Simulation summary

Crystal & Space group & System & Theory & Result \\
\hline
La$_{2}$W$_{3}$Mo$_{2}$N$_{9}$ & #123 & - & DFT (r2SCAN) & mass density 9.67 g/cm^3; cohesive energy (E$_{coh}$) 6.31 eV atom⁻¹; density of states at the Fermi level 0.23 per eV per atom \\
Rb2ThI6 & Fm-3m & - & r²SCAN+rVV10 & mass density 4.63 g/cm^3; cohesive energy (E$_{coh}$) 3.41 eV atom⁻¹ \\
Li$_{2}$MnGe & #225 & - & DFT (PBE) & mass density 4.12 g/cm^3; decomposition energy (negative if stable) 272 meV atom⁻¹; cohesive energy (E$_{coh}$) 2.72 eV atom⁻¹; density of states at the Fermi level 0.46 per eV per atom \\
K$_{4}$CdBi$_{2}$ & #166 & - & r²SCAN+rVV10 & mass density 3.55 g/cm^3; decomposition energy (negative if stable) 17 meV atom⁻¹; cohesive energy (E$_{coh}$) 1.90 eV atom⁻¹ \\
Cr2V3O6 & C2/m & - & r²SCAN+U & mass density 5.26 g/cm^3; decomposition energy (negative if stable) 127 meV atom⁻¹; density of states at the Fermi level 0.48 per eV per atom \\
SrCrO$_{2}$ & #38 & - & r²SCAN+U & mass density 4.98 g/cm^3 \\
Cs3As2Br9 & P-3m1 & - & r²SCAN+rVV10 & mass density 4.46 g/cm^3; decomposition energy (negative if stable) -55 meV atom⁻¹; cohesive energy (E$_{coh}$) 2.80 eV atom⁻¹ \\
Sc$_{3}$Ni$_{2}$Al$_{3}$ & #63 & - & DFT (PBE) & mass density 3.94 g/cm^3; decomposition energy (negative if stable) 53 meV atom⁻¹; cohesive energy (E$_{coh}$) 4.56 eV atom⁻¹; density of states at the Fermi level 0.94 per eV per atom \\
ZnHfNb2O8 & P2 & - & DFT (r2SCAN) & mass density 6.66 g/cm^3; decomposition energy (negative if stable) 12 meV atom⁻¹; cohesive energy (E$_{coh}$) 6.54 eV atom⁻¹ \\
Na$_{2}$FeH$_{5}$ & #8 & - & DFT (r2SCAN) & mass density 2.21 g/cm^3; cohesive energy (E$_{coh}$) 2.45 eV atom⁻¹ \\
Ge$_{2}$V$_{3}$O$_{10}$ & #136 & - & r²SCAN+U & mass density 5.27 g/cm^3; decomposition energy (negative if stable) 1 meV atom⁻¹ \\
Sr2NdFeO5 & Ima2 & - & r²SCAN+U & mass density 5.76 g/cm^3; decomposition energy (negative if stable) 36 meV atom⁻¹ \\
Ni$_{4}$CrCl$_{10}$ & #2 & - & r²SCAN+U+rVV10 & mass density 3.48 g/cm^3; decomposition energy (negative if stable) 19 meV atom⁻¹ \\
Cs$_{5}$Sr$_{2}$Sb$_{3}$ & #139 & - & DFT (PBE) & mass density 4.00 g/cm^3; decomposition energy (negative if stable) 50 meV atom⁻¹; cohesive energy (E$_{coh}$) 2.07 eV atom⁻¹ \\
RbPtAs & #14 & no spin & DFT (r2SCAN) & mass density 7.01 g/cm^3; cohesive energy (E$_{coh}$) 3.73 eV atom⁻¹; density of states at the Fermi level 0.21 per eV per atom \\
MgPt$_{2}$Bi$_{2}$ & #139 & - & DFT (r2SCAN) & mass density 12.86 g/cm^3; decomposition energy (negative if stable) 153 meV atom⁻¹; cohesive energy (E$_{coh}$) 3.90 eV atom⁻¹; density of states at the Fermi level 0.45 per eV per atom \\